[LAK] YPtP (space group P-6m2, No. 187): mean density of states in a window of roughly ±0.2 eV centred on EF = 0.356 states/eV per atom, mean magnitude of the group velocity on the Fermi surface = 5.323 10⁵ m/s